Computed values

Task: estimate the PBEsol result for HfZrNb$_{2}$N$_{4}$ (No. 25).
Answer: cell volume per atom 11 Å³ per atom

Task: estimate the PBE result for Ti3V3Sn5 (P63/mmc).
Answer: largest on-site spin moment 1.360 μB